Computed values

compound; case; functional; remark; electric field across the film thickness (negative when opposing the polarisation) [MV/cm]
shorted metal-ferroelectric-metal structure of Pca2_1 HfO2(111) with W-terminated WN(0001) as top and bottom electrodes; 6 cation layers thick, NiAs-type WN strained to match the film, abrupt interfaces, single domain, polarization referenced to cubic fluorite; PBEsol on r²SCAN+rVV10 geometries; "not checked against measurements; the electrode is strained by up to 5.0%"; 4.5
short-circuited CoSi2(110)/Hf0.5Zr0.5O2(001)/CoSi2(110) capacitor with a ferroelectric Pca2_1 film; cation-ordered alloy, 8 cation planes thick, fluorite-structured CoSi2 coherently strained to the film, sharp interfaces, no domain walls, polarization with respect to cubic fluorite; PBEsol on r²SCAN+rVV10 geometries; not checked against measurements; 0.5
w-Al0.67Sc0.33N(0001) capacitor (Pt(111) electrodes, shorted, V = 0); 8 cation planes thick, ordered alloy with zigzag chains of the rarer cation, fcc Pt strained to fit the film, abrupt single-domain model, with Al in place of all the outermost cations at its top interface, polarized toward the top interface; LDA on r²SCAN+rVV10 geometries; not checked against measurements; 0.8
shorted metal-ferroelectric-metal structure of Pca2_1 Hf0.5Zr0.5O2(001) with Ti-terminated TiN(111) as top and bottom electrodes; 8 cation planes thick, ordered alloy, rock-salt TiN strained to fit the film, abrupt single-domain model, polarization counted from cubic fluorite, with 1/6 O removed for each outermost cation at its top interface, polarized toward the top interface; TASK on r²SCAN+rVV10 geometries; "not checked against measurements; a band edge is near the Fermi level in r2SCAN+rVV10, so carriers may spill into the film"; -4.3
ferroelectric t-BaTiO3(001) (P4mm) between (001)-oriented platinum plates with no voltage across them; 17 cation planes thick, ending in TiO2, fcc Pt strained to fit the film, abrupt single-domain model; RPBE on r²SCAN+rVV10 geometries; "not checked against measurements; carriers spilled into the film in r2SCAN+rVV10, so barriers and fields reflect a pinned band edge, not the interface"; -1.7
short-circuited TiN(111)/wz-GaN(0001)/TiN(111) heterostructure with each electrode terminated by its N plane; sharp-interface monodomain model, 8 cation planes, TiN (NaCl prototype, Fm-3m) strained to the film's in-plane cell; PBEsol in Quantum ESPRESSO on r²SCAN+rVV10 geometries; "not checked against measurements; the electrode is strained by up to 6.6%; an electrode reconstructed; sensitive to the k-mesh"; -0.6
polar Pca2_1 Hf0.5Zr0.5O2(111) slab between the (0001) faces of two ruthenium electrodes shorted together; 6 cation planes thick, ordered alloy, hcp Ru strained to fit the film, abrupt single-domain model, polarization counted from cubic fluorite, with 1/2 O removed and 1/2 N added for each outermost cation at its top interface, polarized away from the top interface; PBEsol on r²SCAN+rVV10 geometries; not checked against measurements; 2.2
SrVO3(001)/Pca2_1-HfO2(001)/SrVO3(001) heterostructure in short circuit with VO2 electrode termination at both interfaces; 8 cation planes thick, cubic perovskite SrVO3 strained to fit the film, abrupt single-domain model, polarization counted from cubic fluorite; r²SCAN+rVV10; "not checked against measurements; the electrode is strained by up to 7.2%; an electrode reconstructed; sensitive to spin"; 3.5
w-AlN(0001) capacitor (W(111) electrodes, shorted, V = 0); 8 cation layers thick, bcc W strained to match the film, abrupt interfaces, single domain; PBEsol on r²SCAN+rVV10 geometries; not checked against measurements; -1.1
wurtzite-structured Al0.67Sc0.33N(0001) thin film with titanium (0001) top and bottom electrodes shorted together; 8-cation-layer film, minority cations ordered in zigzag chains, hcp-Ti electrodes strained to the film lattice, monodomain; PBEsol on r²SCAN+rVV10 geometries; "not checked against measurements; an electrode reconstructed; an interface reacted"; 1.2
w-Al0.67Sc0.33N(0001) capacitor (Al(111) electrodes, shorted, V = 0); 8 cation planes thick, ordered alloy with zigzag chains of the rarer cation, fcc Al strained to fit the film, abrupt single-domain model, with 2/3 N added for each outermost cation at its top interface, polarized away from the top interface; TASK on r²SCAN+rVV10 geometries; "not checked against measurements; an electrode reconstructed"; 0.7
polar Pca2_1 Hf0.5Zr0.5O2(001) slab between the (110) faces of two tungsten electrodes shorted together; thickness: 8 cation planes, alloy: ordered, electrodes: bcc W strained to the film, model: abrupt, single-domain, P reference: cubic fluorite, top interface: 100% Y on the outermost cation sites and 1/2 O removed per site, P direction: top to bottom; RPBE on r²SCAN+rVV10 geometries; not checked against measurements; -3.6
short-circuited NiSi2(111)/wz-Al0.75Sc0.25N(0001)/NiSi2(111) heterostructure with each electrode terminated by its Si plane; 8 cation planes thick, ordered alloy with zigzag chains of the rarer cation, fluorite-type NiSi2 strained to fit the film, abrupt single-domain model; PBEsol on r²SCAN+rVV10 geometries; not checked against measurements; -0.6
metal–ferroelectric–metal stack (P4mm BaTiO3 (001) film, IrAl (001) electrodes with Ir termination, short-circuited); monodomain ferroelectric of 17 cation planes with TiO2 terminations, CsCl-type IrAl epitaxially strained to it, atomically sharp interfaces; r²SCAN+rVV10; "not checked against measurements; the electrode is strained by up to 6.2%; carriers spilled into the film in r2SCAN+rVV10, so barriers and fields reflect a pinned band edge, not the interface"; -1.7
ferroelectric t-PbTiO3(001) (P4mm) between (001)-oriented platinum plates with no voltage across them; 21 cation planes thick, ending in PbO, fcc Pt strained to fit the film, abrupt single-domain model; TASK on r²SCAN+rVV10 geometries; not checked against measurements; -1.1
w-Al0.75Sc0.25N(0001) capacitor (Ni(111) electrodes, shorted, V = 0); 8 cation layers thick, ordered alloy with minority cations in zigzag chains, fcc Ni strained to match the film, abrupt interfaces, single domain; PBEsol on r²SCAN+rVV10 geometries; not checked against measurements; 1.6